We ran r²SCAN+rVV10 on the reaction C4H9S* → C4H8 + S* + H* at a full inhibitor layer of butanethiol (bound by BuSH + OH* → C4H9S* + H2O; 3.8 per nm²) on hydroxylated monoclinic HfO2(-111) slab with a terminal OH density of 2.3 nm⁻² and a bridging OH density of 2.3 nm⁻² (1.31 nm² of surface per supercell) and found that its partial charge of the reacting O atom at the transition state from Bader analysis is -1.27 e, its partial charge of the reacting S atom at the transition state from Bader analysis is -1.05 e and its partial charge of the reacting H atom at the transition state from Bader analysis is 0.48 e.
When the reaction O-[C3H9Si]* + HfCl4 → O-HfCl3* + [C3H9Si]Cl at a full inhibitor layer of (dimethylamino)trimethylsilane (bound by SiMe3(NMe2) → SiC3H9* + C2H6N*; 0.7 per nm²) on amorphous SiO2 after drying, with exposed, strained Si and a free OH coverage of 1.4 per nm² (1.45 nm² of surface per supercell) is calculated with r²SCAN+rVV10 (remark: one patch of a glass that a learned potential made; the slab has a lower form), the partial charge of the reacting O atom at the transition state from Bader analysis is -1.55 e, the partial charge of the reacting Si atom at the transition state from Bader analysis is 2.87 e, the partial charge of the reacting Hf atom at the transition state from Bader analysis is 2.49 e and the partial charge of the reacting Cl atom at the transition state from Bader analysis is -0.67 e.